{"formula": "Ga7AlAs8", "sg": "F-43m", "case": "Be on Al's site, an ordered alloy", "xc": "r²SCAN", "Bader charge on Be for defect charge state q = -1 [e]": 1.58}